Mo at the Cu/TiN coincidence phase boundary with (111) planes facing each other and N-terminated TiN, one solute atom per 0.66 nm², matched at 4:3 surface cells, rotated by 30°, TiN strained by -2.4% and -2.4%
functional: PBEsol
remark: the same calculation in r2SCAN missed its lab check; an idealized interface, with no sites tried inside the TiN; the two sides sheared, so it depends on the coverage
solute-induced change in the work of separation per solute atom in the Rice-Wang model, solute on the TiN side after fracture (negative = embrittling): -1.26 eV

Y solute at the Σ13 (320)/[001] symmetrical tilt grain boundary of fcc Cu, one solute atom per 0.69 nm²
functional: RPBE
remark: only its sign in r2SCAN was checked against measurements
Δ(2γ_int) per solute atom in the Rice-Wang model, solute at its most stable site on either fracture surface (negative = embrittling): 0.04 eV

CH3 on Cp-covered NiAl(110) (mixed Al/Ni termination, initially 3.7 Cp ligands per nm²), 1.64 nm² cell
functional: rev-vdW-DF2
net atoms-in-molecules (AIM) charge of the adsorbate: -0.69 e
Δφ on adsorption: 0.01 eV
highest harmonic wavenumber of the adsorbate: 3008 cm-1

periclase (magnesium oxide), N–N complex (N_O–N_O), charge +3, spin 1/2, about C2v symmetry, nucleus: N with 1 N at 1.19 Å and 6 Mg at 2.17 to 2.54 Å, part of the defect and with the most spin
functional: r²SCAN on HSE06 geometries
e²Qq/h (¹⁴N): 3.44 MHz
Voronoi spin population of the atom: 0.449 electrons